Simulation summary

Q: What does harmonic transition-state theory on rev-vdW-DF2 give for the dissociation of adsorbed CH2NH into adsorbed CHNH and H on Rh(111) (remark: this method missed its lab check on barriers)?
A: The log10 of the forward rate constant in s⁻¹ (200 °C) is 9.6, the log10 of the forward rate constant in s⁻¹ (300 °C) is 10.2, the log10 of the forward rate constant in s⁻¹ (400 °C) is 10.7, the log10 of the backward rate constant in s⁻¹ (300 °C, per site at unit coverages) is 6.8 and the log10 of the reaction probability per collision from the gas (300 °C) is 0.0.

Task: estimate the harmonic transition-state theory on RPBE//rev-vdW-DF2 result for the dissociation of adsorbed RuH2(PF3)2 into adsorbed RuH(PF3)2 and H on Ru(0001) (remark: a ligand is bound by another atom than usual).
Answer: log10 of the forward rate constant in s⁻¹ (200 °C) 12.2, log10 of the forward rate constant in s⁻¹ (300 °C) 12.4 and log10 of the forward rate constant in s⁻¹ (400 °C) 12.5

Q: What does harmonic transition-state theory on r2SCAN+rVV10//rev-vdW-DF2 give for Ru(CH3CH(CH2)CH3)Cl3(ad) → Ru(CH3C(CH2)CH3)Cl3(ad) + H(ad) (RuAl(100) slab, Al termination) (remark: the same calculation in rev-vdW-DF2 missed its lab check on barriers; the barrier may be too low, as DFT didn't follow the whole path)?
A: The log10 of the forward rate constant in s⁻¹ (200 °C) is 8.8, the log10 of the forward rate constant in s⁻¹ (300 °C) is 9.5, the log10 of the forward rate constant in s⁻¹ (400 °C) is 10.0 and the log10 of the backward rate constant in s⁻¹ (300 °C, per site at unit coverages) is 11.2.

Q: What does harmonic transition-state theory on r2SCAN+rVV10//rev-vdW-DF2 give for CH2N(a) → CH2(a) + N(a) on the Si-terminated (111) face of NiSi2 (remark: the same calculation in rev-vdW-DF2 missed its lab check on barriers)?
A: The log10 of the forward rate constant in s⁻¹ (200 °C) is -5.7, the log10 of the forward rate constant in s⁻¹ (300 °C) is -2.6, the log10 of the forward rate constant in s⁻¹ (400 °C) is -0.3 and the log10 of the backward rate constant in s⁻¹ (300 °C, per site at unit coverages) is 8.1.

Task: estimate the harmonic transition-state theory on r2SCAN+rVV10//rev-vdW-DF2 result for the reaction Rh(CH3CH(CH2)CH3)F* → Rh(CH3CH(CH2)CH3)* + F* on Al/Rh-terminated RhAl(110) (remark: the same calculation in rev-vdW-DF2 missed its lab check on barriers).
Answer: log10 of the forward rate constant in s⁻¹ (200 °C) 9.7, log10 of the forward rate constant in s⁻¹ (300 °C) 10.3, log10 of the forward rate constant in s⁻¹ (400 °C) 10.7 and log10 of the backward rate constant in s⁻¹ (300 °C, per site at unit coverages) 7.5

Q: What does harmonic transition-state theory on optB88-vdW//rev-vdW-DF2 give for the dissociation of adsorbed CH3C(CH)(CH2)NH2 into adsorbed CH3C(C)(CH2)NH2 and H on Mo/N-terminated β-Mo2N(001) (remark: the same calculation in rev-vdW-DF2 missed its lab check on barriers)?
A: The log10 of the forward rate constant in s⁻¹ (200 °C) is 10.1, the log10 of the forward rate constant in s⁻¹ (300 °C) is 10.7, the log10 of the forward rate constant in s⁻¹ (400 °C) is 11.0 and the log10 of the backward rate constant in s⁻¹ (300 °C, per site at unit coverages) is 7.9.

Q: What does harmonic transition-state theory on optB88-vdW//rev-vdW-DF2 give for the reaction acac* → CH3C(O)CHC(CH2)O* + H* on Si-terminated PtSi(011) (axes b < a < c) (acac: acetylacetonate) (remark: the same calculation in rev-vdW-DF2 missed its lab check on barriers)?
A: The log10 of the forward rate constant in s⁻¹ (200 °C) is 8.5, the log10 of the forward rate constant in s⁻¹ (300 °C) is 9.1, the log10 of the forward rate constant in s⁻¹ (400 °C) is 9.5 and the log10 of the backward rate constant in s⁻¹ (300 °C, per site at unit coverages) is 5.1.

Q: What does harmonic transition-state theory on RPBE//rev-vdW-DF2 give for CH3CHCH2* → CH3CHCH* + H* on Ru/Si-terminated RuSi(110) with the CsCl structure?
A: The log10 of the forward rate constant in s⁻¹ (200 °C) is 4.5, the log10 of the forward rate constant in s⁻¹ (300 °C) is 6.0, the log10 of the forward rate constant in s⁻¹ (400 °C) is 7.0, the log10 of the backward rate constant in s⁻¹ (300 °C, per site at unit coverages) is 8.9 and the log10 of the reaction probability per collision from the gas (300 °C) is -11.5.

Q: What does harmonic transition-state theory on optB88-vdW//rev-vdW-DF2 give for the dissociation step cyclo[C(CH2CH3)(SiCl2)CHCHCHCH]_ads → CpEt_ads + SiCl2_ads on the CoSi2(111) slab terminated by Si (remark: the same calculation in rev-vdW-DF2 missed its lab check on barriers)?
A: The log10 of the forward rate constant in s⁻¹ (200 °C) is 7.0, the log10 of the forward rate constant in s⁻¹ (300 °C) is 8.3, the log10 of the forward rate constant in s⁻¹ (400 °C) is 9.2 and the log10 of the backward rate constant in s⁻¹ (300 °C, per site at unit coverages) is 4.2.

Task: estimate the harmonic transition-state theory on optB88-vdW//rev-vdW-DF2 result for the reaction CH3CHC* → CH2CHC* + H* on Al/Sc-terminated Al3Sc(111) (remark: the same calculation in rev-vdW-DF2 missed its lab check on barriers).
Answer: log10 of the forward rate constant in s⁻¹ (200 °C) 5.5, log10 of the forward rate constant in s⁻¹ (300 °C) 6.7, log10 of the forward rate constant in s⁻¹ (400 °C) 7.5 and log10 of the backward rate constant in s⁻¹ (300 °C, per site at unit coverages) 8.7

Q: What does harmonic transition-state theory on r2SCAN+rVV10//rev-vdW-DF2 give for SiI4(ads) → SiI3(ads) + I(ads) on TiSi(210) (Si termination, b < c < a setting) (remark: the same calculation in rev-vdW-DF2 missed its lab check on barriers; an adsorbate has partly split; it probably has a faster way to split)?
A: The log10 of the forward rate constant in s⁻¹ (200 °C) is 11.5, the log10 of the forward rate constant in s⁻¹ (300 °C) is 11.6, the log10 of the forward rate constant in s⁻¹ (400 °C) is 11.7 and the log10 of the backward rate constant in s⁻¹ (300 °C, per site at unit coverages) is 9.0.

Q: What does harmonic transition-state theory on optB88-vdW//rev-vdW-DF2 give for the reaction AlFI* → AlF* + I* on Al-terminated Al3Ta(110) (remark: the same calculation in rev-vdW-DF2 missed its lab check on barriers; the saddle has no imaginary mode on a rigid slab)?
A: The log10 of the forward rate constant in s⁻¹ (200 °C) is 6.7, the log10 of the forward rate constant in s⁻¹ (300 °C) is 7.9, the log10 of the forward rate constant in s⁻¹ (400 °C) is 8.7 and the log10 of the backward rate constant in s⁻¹ (300 °C, per site at unit coverages) is 10.8.

Task: estimate the harmonic transition-state theory on rev-vdW-DF2 result for the surface reaction MoO(OH)F2_ads → MoOF2_ads + OH_ads over Mo(110) (remark: this method missed its lab check on barriers; the saddle has no imaginary mode on a rigid slab).
Answer: log10 of the forward rate constant in s⁻¹ (200 °C) 9.1, log10 of the forward rate constant in s⁻¹ (300 °C) 9.9, log10 of the forward rate constant in s⁻¹ (400 °C) 10.4 and log10 of the backward rate constant in s⁻¹ (300 °C, per site at unit coverages) 6.8

Q: What does harmonic transition-state theory on r2SCAN+rVV10//rev-vdW-DF2 give for CH3C(CH2)(CH3)N(ads) → CH3C(CH)(CH3)N(ads) + H(ads) on hexagonal MoSi2(10-11) (Si termination) (remark: the same calculation in rev-vdW-DF2 missed its lab check on barriers)?
A: The log10 of the forward rate constant in s⁻¹ (200 °C) is 3.0, the log10 of the forward rate constant in s⁻¹ (300 °C) is 4.8, the log10 of the forward rate constant in s⁻¹ (400 °C) is 6.0 and the log10 of the backward rate constant in s⁻¹ (300 °C, per site at unit coverages) is 0.3.

Q: What does harmonic transition-state theory on optB88-vdW//rev-vdW-DF2 give for cyclo[CH(SiCl)CHCHCHCH]* -> cyclo[CH(Si)CHCHCHCH]* + Cl* on Si-terminated Mo3Si(110) (remark: the same calculation in rev-vdW-DF2 missed its lab check on barriers)?
A: The log10 of the forward rate constant in s⁻¹ (200 °C) is 8.1, the log10 of the forward rate constant in s⁻¹ (300 °C) is 9.2, the log10 of the forward rate constant in s⁻¹ (400 °C) is 10.0 and the log10 of the backward rate constant in s⁻¹ (300 °C, per site at unit coverages) is 10.5.

Task: estimate the harmonic transition-state theory on r2SCAN+rVV10//rev-vdW-DF2 result for the reaction of an adsorbed chlorine atom with H2O* to produce surface-bound HCl and OH species on the Si-terminated C49-TiSi2(021) facet (unit cell with a < c < b) (remark: the same calculation in rev-vdW-DF2 missed its lab check on barriers).
Answer: log10 of the forward rate constant in s⁻¹ (200 °C, per site at unit coverages) 5.2, log10 of the forward rate constant in s⁻¹ (300 °C, per site at unit coverages) 6.3, log10 of the forward rate constant in s⁻¹ (400 °C, per site at unit coverages) 7.1 and log10 of the backward rate constant in s⁻¹ (300 °C, per site at unit coverages) 8.0